| compound | symmetry | method | result |
|---|---|---|---|
| tetragonal SrRhAgP | P4/nmm | r²SCAN | V_zz(Sr) -5.42 ×10²¹ V/m²; EFG asymmetry (Sr) 0.00; magnitude of the Sr quadrupole coupling constant 40.0 MHz; maximum strontium nuclear quadrupole resonance (NQR) frequency 6.66 MHz; V_zz(Rh) -1.26 ×10²¹ V/m²; EFG asymmetry (Rh) 0.00 |
| orthorhombic Cs2BaCaBr6 | Pmmn | r2SCAN+rVV10 | V_zz(Cs) 1.99 ×10²¹ V/m²; EFG asymmetry (Cs) 0.95; magnitude of the Cs quadrupole coupling constant 0.165 MHz; maximum cesium nuclear quadrupole resonance (NQR) frequency 0.032 MHz; V_zz(Ba) -3.39 ×10²¹ V/m²; EFG asymmetry (Ba) 0.75 |
| Li8ZrO6 | R-3 | r²SCAN | V_zz(Zr) -2.74 ×10²¹ V/m²; EFG asymmetry (Zr) 0.00; magnitude of the Zr quadrupole coupling constant 11.6 MHz; maximum zirconium nuclear quadrupole resonance (NQR) frequency 3.49 MHz; V_zz(O) -1.26 ×10²¹ V/m²; EFG asymmetry (O) 0.63 |
| monoclinic LiV2O3(PO4) | P2_1 | r2SCAN+U | V_zz(Li) 0.15 ×10²¹ V/m²; EFG asymmetry (Li) 0.93; magnitude of the Li quadrupole coupling constant 0.146 MHz; maximum lithium nuclear quadrupole resonance (NQR) frequency 0.082 MHz; V_zz(P) -1.82 ×10²¹ V/m²; EFG asymmetry (P) 0.33 |
| hexagonal Y3Mg3Rh2Ir | P-62m | r²SCAN | V_zz(Rh) 6.17 ×10²¹ V/m²; EFG asymmetry (Rh) 0.00 |
| triclinic C22H28I4N4O2PtS2 | P-1 | r2SCAN+rVV10 | V_zz(O) -15.4 ×10²¹ V/m²; EFG asymmetry (O) 0.14; magnitude of the O quadrupole coupling constant 9.51 MHz; maximum oxygen nuclear quadrupole resonance (NQR) frequency 2.84 MHz; V_zz(S) 18.6 ×10²¹ V/m²; EFG asymmetry (S) 0.35 |
| monoclinic NaUBr6 | C2 | r2SCAN+U | V_zz(Na) -0.31 ×10²¹ V/m²; EFG asymmetry (Na) 0.15; magnitude of the Na quadrupole coupling constant 0.784 MHz; maximum sodium nuclear quadrupole resonance (NQR) frequency 0.393 MHz |
| hexagonal YPt2Ga3 | P6/mmm | r²SCAN | V_zz(Y) 8.78 ×10²¹ V/m²; EFG asymmetry (Y) 0.00; V_zz(Ga) -7.73 ×10²¹ V/m²; EFG asymmetry (Ga) 0.35; magnitude of the Ga quadrupole coupling constant 32.0 MHz; maximum gallium nuclear quadrupole resonance (NQR) frequency 16.3 MHz |
| tetragonal Hf2Ni2InSb | I-42d | r²SCAN | V_zz(Sb) 2.46 ×10²¹ V/m²; EFG asymmetry (Sb) 0.00; magnitude of the Sb quadrupole coupling constant 32.3 MHz; maximum antimony nuclear quadrupole resonance (NQR) frequency 9.68 MHz |
| orthorhombic Ti2I3Br | Pmn2_1 | r2SCAN+U+rVV10 | V_zz(Br) -4.07 ×10²¹ V/m²; EFG asymmetry (Br) 0.68; magnitude of the Br quadrupole coupling constant 30.4 MHz; maximum bromine nuclear quadrupole resonance (NQR) frequency 16.3 MHz |
| monoclinic K2Cu2USe4 | C2/m | r2SCAN+rVV10 | V_zz(K) -0.85 ×10²¹ V/m²; EFG asymmetry (K) 0.19; magnitude of the K quadrupole coupling constant 1.24 MHz; maximum potassium nuclear quadrupole resonance (NQR) frequency 0.623 MHz; V_zz(Cu) 1.27 ×10²¹ V/m²; EFG asymmetry (Cu) 0.88 |
| tetragonal Ba2Au4ZnGa3 | P-4m2 | r²SCAN | V_zz(Ba) 2.53 ×10²¹ V/m²; EFG asymmetry (Ba) 0.47; magnitude of the Ba quadrupole coupling constant 14.4 MHz; maximum barium nuclear quadrupole resonance (NQR) frequency 7.48 MHz; V_zz(Zn) 4.81 ×10²¹ V/m²; EFG asymmetry (Zn) 0.00 |